the O_2Ge≡Si• center near the SiO2/Ge(001) interface (1.1 Å into the amorphous SiO2 from interface 2, total charge 0, reaction: Si• + HCl → Si-Cl + H) was studied in RPBE (remark: one path at one site in one model; the products have a lower arrangement; not checked against measurements), where its EFS relative to neutral DB + HCl(g) equals 1.43 eV.